1. orthorhombic palladium monogermanide: PET-MAD-S 1.6 (machine-learned potential) highest zone-center phonon frequency of the computed cell 222.8 1/cm
2. barium silicide (BaSi2) (P6/mmm): MACE-MPA-0 (machine-learned potential) minimum optical phonon frequency ω_min at the Γ point (imaginary modes negative) -97.20 1/cm
3. Pt4Te4SSe3 (Cm): r2SCAN+rVV10 (remark: without LO-TO splitting) top zone-centre optical mode 293 1/cm
4. LiO2Cl (Cmcm): r2SCAN+D4 (remark: without LO-TO splitting) top zone-centre optical mode 848 1/cm
5. In7Sn2 (P-31m), under biaxial strain of -0.8% in the (11-20) plane: PET-OMat-S (machine-learned potential) V/N 27.7 Å³/atom
6. Rh3Al5 (P4mm), on the lattice of Ag3Al5: r2SCAN density of states within about 0.2 eV of the Fermi energy 0.427 states/eV per atom
7. CdZn5S4Se2 (P3m1), [11-20]–[1-100] shear strain: +3.38%: PET-MAD-S 1.6 (machine-learned potential) elastic strain energy 2.083 meV per atom, shear component of the stress tensor 0.933 GPa
8. LiHg2AlSe4 (I-4), under biaxial strain of +3% in the (110) plane: PBEsol (remark: doubtful) εs 15.2